First-principles data

- TiNiGeV(100) slab in Pmn2<sub>1</sub>, 8.4 Å thick film: PBEsol (remark: doubtful) average distance from each atom to its closest neighbor 2.450 Å, distance between the top and bottom atomic planes of the slab 6.703 Å, minimum interatomic distance 2.351 Å